Calculated properties

- a 5-layer stack of WSe2 in AbA BaB AcA CaC AcA stacking, sites lettered from the bottom, anions in capitals: LDA (remark: not checked against measurements) valence-band maximum (VBM) vs. vacuum above the slab -5.083 eV, E_CBM − E_vac (top side) -4.141 eV
- 0°-aligned H-MoTe2 homobilayer with the top layer's anions over the bottom layer's cations (AbA BcB), P_⊥ = 0.5 GPa, sites bottom → top, anions uppercase: r²SCAN+rVV10 (remark: not checked against measurements) E_v(Γ) vs. top-surface vacuum level -5.058 eV, layer-projected weight of the valence band maximum (VBM) on layer 1 from the bottom 47 %, layer-projected weight of the valence band maximum (VBM) on layer 2 from the bottom 53 %, E_CBM(K) − E_vac (top side) -3.956 eV, layer-resolved CBM weight (layer 1, numbered bottom to top) 100 %, layer-resolved CBM weight (layer 2, numbered bottom to top) 0.00 %
- a bilayer of H-MoSTe (S-Mo-Te from the bottom) on WSe2 in AbA BaB stacking, sites lettered from the bottom, anions in capitals, strained to a common lattice: HSE06 on r²SCAN+rVV10 geometries (remark: not checked against measurements) E_v(Γ) vs. top-surface vacuum level -3.925 eV, layer-projected weight of the valence band maximum (VBM) on layer 1 from the bottom 69 %, layer-projected weight of the valence band maximum (VBM) on layer 2 from the bottom 31 %, conduction band edge at a fraction 0.56 of the path from Γ to K with respect to the vacuum level above the slab -3.128 eV, layer-resolved CBM weight (layer 1, numbered bottom to top) 1 %, layer-resolved CBM weight (layer 2, numbered bottom to top) 99 %
- a bilayer of WSSe (Se-W-S from the bottom) on MoSSe (S-Mo-Se from the bottom) in AbA CbC stacking, sites lettered from the bottom, anions in capitals, strained to a common lattice: optB86b-vdW (remark: not checked against measurements) valence-band maximum (VBM) vs. vacuum above the slab -5.941 eV, E_CBM − E_vac (top side) -4.544 eV
- monolayer BN on a polar monolayer of CuInP2Se6, √7×√7 on 1×1 cells, rotated by 19°, the polar layer strained to fit, the polar layer's dipole away from BN, which lies on its side without the Cu: rev-vdW-DF2 with spin-orbit coupling (remark: not checked against measurements) valence band maximum relative to the vacuum above (at Γ in the supercell's folded zone) -5.867 eV, layer-projected weight of the valence band maximum (VBM) on layer 1 from the bottom 100 %, layer-projected weight of the valence band maximum (VBM) on layer 2 from the bottom 0.00 %, CBM at Γ of the folded supercell Brillouin zone, referenced to the top vacuum level -5.174 eV, layer-resolved CBM weight (layer 1, numbered bottom to top) 100 %, layer-resolved CBM weight (layer 2, numbered bottom to top) 0.00 %
- bilayer of H-WSTe (S-W-Te from the bottom) on WSe2 in AbA BcB stacking, stacking written from the bottom layer up, anion sites capitalized, lattice mismatch fully accommodated by strain: optB86b-vdW (remark: not checked against measurements) valence-band maximum (VBM) vs. vacuum above the slab -3.820 eV, E_CBM − E_vac (top side) -3.211 eV
- a bilayer of α-In2Se3-type Ga2S3 (fourfold side down) in AbBcA BaAcB stacking, sites lettered from the bottom, anions in capitals: rev-vdW-DF2 with spin-orbit coupling (remark: not checked against measurements) VBM energy at 0.31 of the Γ→M path referenced to the vacuum level above -6.959 eV, layer-projected weight of the valence band maximum (VBM) on layer 1 from the bottom 0.00 %, layer-projected weight of the valence band maximum (VBM) on layer 2 from the bottom 100 %, zone-center conduction-band minimum (CBM) measured from the upper-surface vacuum level -6.611 eV, layer-resolved CBM weight (layer 1, numbered bottom to top) 96 %, layer-resolved CBM weight (layer 2, numbered bottom to top) 4 %
- 4-monolayer-thick MoS2 nanosheet in an AbA-BcB-AbA-BaB arrangement, stacking written from the bottom layer up, anion sites capitalized: rev-vdW-DF2 (remark: not checked against measurements) valence-band maximum (VBM) vs. vacuum above the slab -5.521 eV, E_CBM − E_vac (top side) -4.546 eV
- a 5-layer stack of BN in Ab Bc Ca Bc Cb stacking, sites lettered from the bottom, anions in capitals: rev-vdW-DF2 with spin-orbit coupling (remark: not checked against measurements) E_VBM(K) − E_vac (top side) -5.901 eV, layer-projected weight of the valence band maximum (VBM) on layer 1 from the bottom 100 %, layer-projected weight of the valence band maximum (VBM) on layer 2 from the bottom 0.00 %, layer-projected weight of the valence band maximum (VBM) on layer 3 from the bottom 0.00 %, layer-projected weight of the valence band maximum (VBM) on layer 4 from the bottom 0.00 %, layer-projected weight of the valence band maximum (VBM) on layer 5 from the bottom 0.00 %
- antiparallel-stacked HfS2 bilayer in the AbC AcB configuration, P_⊥ = 1 GPa, sites bottom → top, anions uppercase: r²SCAN+rVV10 (remark: not checked against measurements) E_v(Γ) vs. top-surface vacuum level -6.676 eV, layer-projected weight of the valence band maximum (VBM) on layer 1 from the bottom 65 %, layer-projected weight of the valence band maximum (VBM) on layer 2 from the bottom 35 %, conduction band minimum at M relative to the top vacuum level -5.115 eV, layer-resolved CBM weight (layer 1, numbered bottom to top) 24 %, layer-resolved CBM weight (layer 2, numbered bottom to top) 76 %
- monolayer SnS2 on a polar monolayer of α-In2Se3-type Ga2Se3, 1×1 on 1×1 cells, the polar layer strained to fit, the polar layer's dipole towards SnS2, which lies on its fourfold side: rev-vdW-DF2 with spin-orbit coupling (remark: not checked against measurements; rough, as the gap is nearly or fully closed) VBM energy at 0.24 of the Γ→M path referenced to the vacuum level above -5.466 eV, layer-projected weight of the valence band maximum (VBM) on layer 1 from the bottom 100 %, layer-projected weight of the valence band maximum (VBM) on layer 2 from the bottom 0.00 %, conduction band minimum at M relative to the top vacuum level -5.489 eV, layer-resolved CBM weight (layer 1, numbered bottom to top) 5 %, layer-resolved CBM weight (layer 2, numbered bottom to top) 95 %
- monolayer MoSe2 sandwiched between two WSe2 monolayers in the AbA CaC AbA configuration, stacking written from the bottom layer up, anion sites capitalized, lattice mismatch fully accommodated by strain: rev-vdW-DF2 with spin-orbit coupling (remark: not checked against measurements) E_VBM(K) − E_vac (top side) -5.077 eV, layer-projected weight of the valence band maximum (VBM) on layer 1 from the bottom 49 %, layer-projected weight of the valence band maximum (VBM) on layer 2 from the bottom 1 %, layer-projected weight of the valence band maximum (VBM) on layer 3 from the bottom 49 %, conduction band edge at a fraction 0.56 of the path from Γ to K with respect to the vacuum level above the slab -4.178 eV, layer-resolved CBM weight (layer 1, numbered bottom to top) 17 %
- 5-layer stack of WS2 in AbA BcB AbA BcB CbC stacking, stacking written from the bottom layer up, anion sites capitalized: HSE06 on r²SCAN+rVV10 geometries (remark: not checked against measurements) E_v(Γ) vs. top-surface vacuum level -5.544 eV, layer-projected weight of the valence band maximum (VBM) on layer 1 from the bottom 6 %, layer-projected weight of the valence band maximum (VBM) on layer 2 from the bottom 26 %, layer-projected weight of the valence band maximum (VBM) on layer 3 from the bottom 35 %, layer-projected weight of the valence band maximum (VBM) on layer 4 from the bottom 26 %, layer-projected weight of the valence band maximum (VBM) on layer 5 from the bottom 6 %
- monolayer α-In2Se3, biaxially strained by -1%, initialized in a polar state and then relaxed, six-coordinate metal layer above the four-coordinate one: LDA (remark: not checked against measurements; another form is lower than the polar one) valence-band maximum (VBM) vs. vacuum above the slab -6.416 eV, E_CBM − E_vac (top side) -5.643 eV
- 0°-aligned PtS2 van der Waals bilayer with no lateral offset (AbC AbC), stacking written from the bottom layer up, anion sites capitalized: HSE06 on r²SCAN+rVV10 geometries (remark: not checked against measurements) highest valence-band energy minus the top-side vacuum energy, at 0.23 of the way from the Γ point to the K point -6.351 eV, layer-projected weight of the valence band maximum (VBM) on layer 1 from the bottom 50 %, layer-projected weight of the valence band maximum (VBM) on layer 2 from the bottom 50 %, lowest conduction-band energy referred to the vacuum above (at 0.50 of the way from the zone centre to M) -4.552 eV, layer-resolved CBM weight (layer 1, numbered bottom to top) 50 %, layer-resolved CBM weight (layer 2, numbered bottom to top) 50 %
- antiparallel bilayer of MoSe2 in AbA CbC stacking, stacking written from the bottom layer up, anion sites capitalized: rev-vdW-DF2 with spin-orbit coupling (remark: not checked against measurements) E_v(Γ) vs. top-surface vacuum level -5.386 eV, layer-projected weight of the valence band maximum (VBM) on layer 1 from the bottom 50 %, layer-projected weight of the valence band maximum (VBM) on layer 2 from the bottom 50 %, conduction band edge at a fraction 0.56 of the path from Γ to K with respect to the vacuum level above the slab -4.147 eV, layer-resolved CBM weight (layer 1, numbered bottom to top) 50 %, layer-resolved CBM weight (layer 2, numbered bottom to top) 50 %
- ML MoSe2/ML Ga2Se3 vdW heterostructure (Ga2Se3 in the polar α-In2Se3 phase), 2×2 MoSe2 on the tetrahedral side of a √3×√3 polar layer strained to match, 30° twist, P toward MoSe2: HSE06 on r²SCAN+rVV10 geometries (remark: not checked against measurements) valence band maximum relative to the vacuum above (at 0.50 of the way from Γ to K in the supercell's folded zone) -5.440 eV, layer-projected weight of the valence band maximum (VBM) on layer 1 from the bottom 100 %, layer-projected weight of the valence band maximum (VBM) on layer 2 from the bottom 0.00 %, conduction band minimum relative to the vacuum above (at K in the supercell's folded zone) -3.803 eV, layer-resolved CBM weight (layer 1, numbered bottom to top) 0.00 %, layer-resolved CBM weight (layer 2, numbered bottom to top) 100 %
- SnS-type SnTe monolayer, biaxially strained by -2%, initialized in a polar state and then relaxed: r²SCAN (remark: not checked against measurements) valence-band maximum (VBM) vs. vacuum above the slab -3.964 eV, E_CBM − E_vac (top side) -3.311 eV
- a 3-layer stack of InSe in AbbA BaaB AbbA stacking, sites lettered from the bottom, anions in capitals: optB86b-vdW (remark: not checked against measurements) valence-band maximum (VBM) vs. vacuum above the slab -5.708 eV, E_CBM − E_vac (top side) -4.878 eV
- vdW heterojunction of 1L PtS2 on 1L HfS2 with antiparallel AbC-BaC stacking order, stacking written from the bottom layer up, anion sites capitalized, lattice mismatch fully accommodated by strain: HSE06 on r²SCAN+rVV10 geometries (remark: not checked against measurements) highest valence-band energy minus the top-side vacuum energy, at 0.27 of the way from the Γ point to the K point -6.891 eV, layer-projected weight of the valence band maximum (VBM) on layer 1 from the bottom 22 %, layer-projected weight of the valence band maximum (VBM) on layer 2 from the bottom 78 %, conduction band minimum at M relative to the top vacuum level -5.159 eV, layer-resolved CBM weight (layer 1, numbered bottom to top) 99 %, layer-resolved CBM weight (layer 2, numbered bottom to top) 1 %
- ML BN/ML In2Te3 vdW heterostructure (In2Te3 in the polar α-In2Se3 phase), √3×√3 on 1×1 cells, rotated by 30°, the polar layer strained to fit, the polar layer's dipole away from BN, which lies on its sixfold side: optB86b-vdW (remark: not checked against measurements) valence-band maximum (VBM) vs. vacuum above the slab -5.376 eV, E_CBM − E_vac (top side) -4.734 eV
- untwisted (0°) bilayer of HfSe2 atop GaSe with the bottom-to-top stacking sequence AbbA BcA, stacking written from the bottom layer up, anion sites capitalized, lattice mismatch fully accommodated by strain: HSE06 on r²SCAN+rVV10 geometries (remark: not checked against measurements) E_v(Γ) vs. top-surface vacuum level -6.109 eV, layer-projected weight of the valence band maximum (VBM) on layer 1 from the bottom 0.00 %, layer-projected weight of the valence band maximum (VBM) on layer 2 from the bottom 100 %, conduction band minimum at M relative to the top vacuum level -4.826 eV, layer-resolved CBM weight (layer 1, numbered bottom to top) 0.00 %, layer-resolved CBM weight (layer 2, numbered bottom to top) 100 %
- antiparallel-stacked ZrSe2 bilayer in the AbC AcB configuration, -4% equibiaxial strain, bottom-up stacking notation, uppercase anions: rev-vdW-DF2 with spin-orbit coupling (remark: not checked against measurements; rough, as the gap is nearly or fully closed) E_v(Γ) vs. top-surface vacuum level -5.117 eV, layer-projected weight of the valence band maximum (VBM) on layer 1 from the bottom 49 %, layer-projected weight of the valence band maximum (VBM) on layer 2 from the bottom 51 %, conduction band minimum at M relative to the top vacuum level -5.478 eV, layer-resolved CBM weight (layer 1, numbered bottom to top) 23 %, layer-resolved CBM weight (layer 2, numbered bottom to top) 77 %
- CuInP2S6-type monolayer of CuInP2Se6, relaxed from a polar start, dipole pointing up: HSE06 on r²SCAN+rVV10 geometries (remark: not checked against measurements; another form is lower than the polar one) E_v(Γ) vs. top-surface vacuum level -6.047 eV, zone-center conduction-band minimum (CBM) measured from the upper-surface vacuum level -3.997 eV